| formula | space group | method | result | lab value |
|---|---|---|---|---|
| Ti6CN3 | P21/m | r²SCAN | ρ_calc 5.09 g/cm3; ΔE vs. competing phases 108 meV per atom; E_coh 6.40 eV/atom; total DOS at the Fermi energy 0.40 per eV per atom | - |
| Ga2Ti2Sn2O9 | Pbam | r²SCAN | ρ_calc 5.20 g/cm3; ΔE vs. competing phases 53 meV per atom; E_coh 5.49 eV/atom | - |
| HfSeS | P-3m1 | r²SCAN | ρ_calc 6.40 g/cm3; ΔE vs. competing phases 7 meV per atom; E_coh 5.62 eV/atom | - |
| TaNbC | Pnma | r²SCAN | ρ_calc 11.35 g/cm3; E_coh 7.96 eV/atom; total DOS at the Fermi energy 0.191 per eV per atom | - |
| Zn2AsCl | P41212 | r2SCAN+rVV10 | ρ_calc 4.02 g/cm3; E_coh 2.53 eV/atom | - |
| Sr7PbS8 | P4/mmm | r2SCAN+rVV10 | ρ_calc 4.12 g/cm3; ΔE vs. competing phases 3 meV per atom; E_coh 4.85 eV/atom | - |
| NbFeRuAl | F-43m | r²SCAN | ρ_calc 8.38 g/cm3; ΔE vs. competing phases 36 meV per atom; E_coh 5.70 eV/atom | - |
| celestine (strontium sulfate) | - | r²SCAN | ρ_calc 3.96 g/cm3; ΔE vs. competing phases -324 meV per atom; E_coh 5.11 eV/atom | density = 3.96 g/cm³ (celestine) |
| LiIn2SbN4 | Pmn2_1 | r2SCAN+rVV10 | ρ_calc 6.00 g/cm3; E_coh 3.74 eV/atom | - |
| Ti30WMo6N39 | P-31m | r²SCAN | ρ_calc 6.18 g/cm3; ΔE vs. competing phases 42 meV per atom; E_coh 6.47 eV/atom; total DOS at the Fermi energy 0.41 per eV per atom | - |
| Ga2TiO5 | Pnma | r²SCAN | ρ_calc 5.00 g/cm3; ΔE vs. competing phases 47 meV per atom; E_coh 5.58 eV/atom | - |
| indium(I) tetrafluoroborate (InBF4) | Pnma | r²SCAN | ρ_calc 3.62 g/cm3; ΔE vs. competing phases -97 meV per atom; E_coh 4.71 eV/atom | - |
| HfGa2Al | I4/mmm | r²SCAN | ρ_calc 8.57 g/cm3; ΔE vs. competing phases 71 meV per atom; E_coh 4.28 eV/atom; total DOS at the Fermi energy 0.26 per eV per atom | - |
| YBi3O6 | P2_1 | r²SCAN | ρ_calc 7.82 g/cm3; ΔE vs. competing phases 53 meV per atom; E_coh 4.70 eV/atom | - |
| Nb3Au | P4/nmm | r²SCAN | ρ_calc 11.06 g/cm3; ΔE vs. competing phases 22 meV per atom; E_coh 5.79 eV/atom; total DOS at the Fermi energy 0.81 per eV per atom | - |
| BeSiP2 | Pna2_1 | r²SCAN | ρ_calc 2.46 g/cm3; ΔE vs. competing phases 13 meV per atom; E_coh 4.25 eV/atom | - |
| Zn2Mn3O8 | P4_332 | r2SCAN+U | ρ_calc 5.13 g/cm3; ΔE vs. competing phases 16 meV per atom | Zn2Mn3O8 (ordered spinel): density = 5.06 g/cm³ (X-ray density) |
| Ca2Pd2Ge3 | Cmcm | r²SCAN | ρ_calc 6.18 g/cm3; ΔE vs. competing phases 32 meV per atom; E_coh 4.16 eV/atom; total DOS at the Fermi energy 0.30 per eV per atom | - |
| Ti3Au2B4 | P-3m1 | r²SCAN | ρ_calc 9.30 g/cm3; E_coh 5.88 eV/atom; total DOS at the Fermi energy 0.337 per eV per atom | - |
| Cu8Ge3 | C2/m | r²SCAN | ρ_calc 8.72 g/cm3; ΔE vs. competing phases 62 meV per atom; E_coh 3.83 eV/atom; total DOS at the Fermi energy 0.31 per eV per atom | - |
| KSc5Ir4Au2 | P4/mmm | GGA-PBEsol | ρ_calc 10.91 g/cm3; ΔE vs. competing phases 59 meV per atom; total DOS at the Fermi energy 0.28 per eV per atom | - |
| AgAlGe2S4 | P2_1/c | r2SCAN+rVV10 | ρ_calc 3.98 g/cm3; ΔE vs. competing phases 72 meV per atom; E_coh 3.94 eV/atom | - |
| lead tungstate (PbWO4) | P2_13 | r²SCAN | ρ_calc 7.49 g/cm3; ΔE vs. competing phases 33 meV per atom; E_coh 5.74 eV/atom | PbWO4 (scheelite, I41/a): density = 8.3 g/cm³ (single crystal) |
| V3Co2B4 | Immm | r²SCAN | ρ_calc 6.47 g/cm3; ΔE vs. competing phases 57 meV per atom; E_coh 5.99 eV/atom; total DOS at the Fermi energy 0.33 per eV per atom | - |
| BaNiO2 | Cmcm | r2SCAN+rVV10 | ρ_calc 6.13 g/cm3; ΔE vs. competing phases -68 meV per atom; E_coh 5.32 eV/atom | - |
| ordered PtSe1.5S0.5 | P-3m1 | r2SCAN+rVV10 | ρ_calc 8.82 g/cm3; ΔE vs. competing phases 4 meV per atom; E_coh 4.34 eV/atom | - |
| FeCo2Sn3 | Cmmm | GGA-PBEsol | ρ_calc 8.80 g/cm3; total DOS at the Fermi energy 0.97 per eV per atom | - |
| Y3Ni2CuSi5Se | Pmmn | r²SCAN | ρ_calc 5.45 g/cm3; ΔE vs. competing phases 58 meV per atom; E_coh 5.22 eV/atom; total DOS at the Fermi energy 0.23 per eV per atom | - |
| Co3Ge2 | R-3m | r²SCAN | ρ_calc 8.24 g/cm3; ΔE vs. competing phases 58 meV per atom; E_coh 4.40 eV/atom; total DOS at the Fermi energy 0.38 per eV per atom | - |
| Ni6IrSb | Fm-3m | r²SCAN | ρ_calc 11.43 g/cm3; ΔE vs. competing phases 78 meV per atom; E_coh 4.70 eV/atom; total DOS at the Fermi energy 0.93 per eV per atom | - |
| Mg7Be8Sn16GeP32 | P-4 | r2SCANh | ρ_calc 3.74 g/cm3; ΔE vs. competing phases 65 meV per atom | - |
| SrYNiGa3 | I-4m2 | r²SCAN | ρ_calc 5.61 g/cm3; ΔE vs. competing phases 39 meV per atom; E_coh 3.78 eV/atom; total DOS at the Fermi energy 0.50 per eV per atom | - |